CmSi3N5 [P212121, orthorhombic] by r2SCAN => splitting between the top valence band and the next same-spin band 0.02 eV